* first intermediate in the aqueous cleavage of the B-N bond of B(NH2)2-NHB(NH2)2 (a cluster model of boron nitride) by H3PO4, 3 further explicit waters, etchant at 1 mol/L, associative path; at this point: adduct: ωB97M-V/SMD//B3LYP-D4 B-N Wiberg bond order (bond to the leaving group) 0.87, central B atomic charge (IAO) 0.78 e, net atomic charge of the leaving N from IAO population analysis -0.84 e, Wiberg bond index (WBI) for the new B-O bond 0.86
* gallium mononitride, Mn-H pair ($\mathrm{Mn_{Ga}}$–$\mathrm{H_{i}}$), charge 0, spin 5/2, about C3v symmetry, nucleus: Ga with 4 N at 1.90 to 1.96 Å, 3.28 Å from the atom with the most spin, mean of 6 alike: DD-PBE0 on HSE06 geometries C$_{Q}$(⁶⁹Ga) -9.96 MHz, local spin population from Voronoi analysis 0.011 electrons
* VN (P-6m2), F trapped at a vacancy of N, F next to 6 V and 8 N: DFT (r2SCAN) closest F-V contact 2.13 Å, closest F-N contact 2.62 Å, off-centre distance of fluorine from the closest ideal nitrogen site (vacated) 0.00 Å
* a-In-Zn-O (cation ratio In:Zn = 5:1), In atom (bonded to 4 O; to 5 O without the defect; 1.88 Å from the defect) at an O vacancy (charge 0; the missing O was bonded to 3 In; nearest metals In at 1.6 Å, In at 1.9 Å, In at 2.1 Å, In at 3.6 Å and In at 3.6 Å): LAK on r²SCAN geometries (remark: such values missed their lab check, which had only other elements; a learned potential made the glass) ¹¹⁵In C_Q 280 MHz
* elementary step O$_{3}$* → O$_{2}$* + O* on Rh(111) precovered with 1.3 cyclopentadienyl groups per nm², 1.57 nm² cell: RPBE//rev-vdW-DF2 (remark: no saddle, as the path falls straight to the products; a reactant or product has no intact minimum) maximum energy along the proposed path relative to the separately adsorbed products 2.20 eV, peak energy of the proposed reaction pathway with respect to the gaseous reactant -1.99 eV
* solution equilibrium [Ge(OH)$_{6}$]^2- + C$_{4}$H$_{6}$O$_{5}$ <=> [Ge(C$_{4}$H$_{3}$O$_{5}$)(OH)$_{3}$]^2- + 3 H$_{2}$O with water as the solvent, ligand, in any protonation state: L-malate: ωB97M-V/SMD//B3LYP-D4 with 12 explicit outer waters (remark: not checked against measurements, and ωB97M-V/SMD's mean absolute error on binding constants is 2.5 log units) decimal logarithm of the equilibrium constant K at 25 °C 15.5, standard Gibbs energy of reaction (Δ$_{r}$G°) at 25 °C -88.4 kJ mol⁻¹
* MoO2(acac)2 adsorbed on Mo(321) precovered with 5.4 CO per nm², 1.67 nm² cell, acac: acetylacetonate: r²SCAN+rVV10//rev-vdW-DF2 (remark: the same calculation in rev-vdW-DF2 missed its lab check on clean surfaces) ΔE$_{ads}$ (negative for stable adsorption) -5.46 eV
* PF$_{3}$ adsorbate on delta-Ni$_{2}$Si(100) indexed with b < a < c, Ni termination, precovered with Si at 15.3 nm⁻², 1.05 nm² cell: r²SCAN+rVV10//rev-vdW-DF2 (remark: the same calculation in rev-vdW-DF2 missed its lab check on clean surfaces; it binds differently on the clean surface) change in E$_{ads}$ with respect to the pristine surface (positive = less strongly bound) 1.62 eV